Computed values

| Crystal | Symmetry | Case | Method | Remark | Result |
|---|---|---|---|---|---|
| Ni₇Mn₂Y₃ | No. 12 | - | DFT-PBEsol | - | D(E) averaged from about 0.4 eV below to about 0.4 eV above EF 0.887 states/eV per atom; spin polarisation near the Fermi level -16.44 %; maximum local spin moment 2.993 μB |
| Al₄InP₄Sb | No. 160 | neutral P vacancy (site 1 of 4), 40-atom cell | DFT (r2SCAN) | doubtful | total spin moment per cell 0.333 μB; maximum local spin moment 0.028 μB |
| Mn3GaVSe8 | R3m | neutral Se vacancy (next to 1 Ga, 2 Mn and 1 V), 26-atom cell | DFT-PBEsol | doubtful | D(E) averaged from about 0.4 eV below to about 0.4 eV above EF 0.500 states/eV per atom; spin polarisation near the Fermi level -15.02 %; total spin moment per cell 13.56 μB; maximum local spin moment 2.847 μB |
| PdIrLa₄Te₂ | No. 10 | - | hybrid DFT (HSE06) | - | D(E) averaged from about 0.4 eV below to about 0.4 eV above EF 0.522 states/eV per atom |